DFT results

freestanding (100)-oriented Hf₀.₅Zr₀.₅O₂ thin film 6 cation layers thick, cut from the ferroelectric orthorhombic Pca2_1 phase, P along the c axis, layer-ordered Hf/Zr with one cation species per plane, (1×2) in-plane cell, bare surfaces, 1 Ba on Hf sites and 1 O vacancy per 51 Å², dopants at the film centre
functional: r2SCAN+rVV10
remark: not checked against measurements
doping energy per Ba atom, rock-salt BaO source and m-HfO₂ sink: 1.549 eV per Ba

freestanding rutile-type TiO₂ (P42/mnm) nanosheet with (110) faces and a thickness of 6 cation layers, dopants in the second cation layer: 1 Ba for Ti and 1 O vacancy in a bare 2×1 cell of 38 Å²
functional: r2SCAN+rVV10
remark: not checked against measurements
solution energy (taking up rock-salt BaO and giving off rutile TiO2): 0.296 eV per Ba
vacuum-level offset of the doped film minus that of the undoped film (dopant-side face relative to the opposite face): 0.31 eV